According to DFT (r2SCAN), Ca3NdNi4 (P-6m2) (remark: 4f levels left out) has a calculated band gap of 0.00 eV.
At the hybrid DFT (HSE06) level, FrSbO3 (R-3) shows a calculated band gap of 3.98 eV.